First-principles data

mBEEF predicts that Pt3Cu2 (space group R-3m) (remark: doubtful: the average over energy may be far from the value at the Fermi level itself, and can even change the other way) has a density of states within about 0.2 eV of the Fermi energy of 0.752 states/eV per atom.

DFT (PBEsol) predicts that VPbO2 (space group R-3m) has an a of 3.093 Å, a unit-cell parameter c of 20.61 Å, a calculated density of 8.465 g/cm³, a mean nearest-neighbour distance of 2.138 Å, a minimum distance from O to its nearest neighbors of 2.023 Å and a longest O bond length in the first coordination shell of 2.023 Å.